Calculated properties

Pd₂PtSn₂ (100) (#36), 4.3 Å thick film | PET-OMat-S (machine-learned potential) | surface energy: 0.91 J/m^2
Y₃AuAl₃Si₂ (10-10) (#189), 17.9 Å thick film | HSE06 (remark: doubtful: it includes the strain energy of another functional's geometry) | surface energy: 1.10 J/m^2
VRuNiGa (I-4m2), (100) surface, 5.7 Å film | r²SCAN+rVV10 | surface energy: 2.86 J/m^2
V5Al4 (I4/mmm), (110) surface, 12.2 Å film | PBEsol | surface energy: 1.87 J/m^2